Compound; Case; Method; Shortest bond length between an N atom of the adsorbate and an W atom of the surface [Å]; Shortest bond length between an H atom of the adsorbate and an W atom of the surface [Å]; Maximum change in Zr–N bond length upon adsorption [Å]; Maximum change in Zr–C bond length upon adsorption [Å]; Maximum change in C–H bond length upon adsorption [Å]
ZrCp(NMe2)3 adsorbed on bare W(110); coverage 0.88 per nm², intact; r²SCAN+rVV10; 2.26; 2.13; 0.175; 0.110; 0.035